Simulation summary

monoclinic ordered Mg$_{0.25}$Cd$_{0.25}$Zn$_{0.5}$O (#6), +3.6% [010] uniaxial strain, lateral dimensions fixed by PBE -> strain energy 8.052 meV/atom, stress along the uniaxial loading direction (positive for tension) 5.498 GPa